Calculated properties

1. W5Si3 (I4/mcm): LDA formation energy -0.23 eV per atom; vs experimental value: formation enthalpy = -135.1 kJ/mol (tetragonal, 298 K)